Calculated properties

formula & system & functional & remark & energy of the final state with respect to the neutral passivated site alone and a free HF molecule [eV] \\
\hline
Si dangling bond with two C back-bonds and one N back-bond near the nitridated SiO2/4H-SiC(11-20) interface & 0.6 Å into the 4H-SiC from interface 1, total charge 0, reaction: Si-H + HF → Si-F + H2 & RPBE & one path at one site in one model; the products have a lower arrangement; not checked against measurements & 0.14 \\